First-principles data

- In4Bi (010) [C2/m], t_film = 9.4 Å: PBEsol+D3(BJ) work function 3.99 eV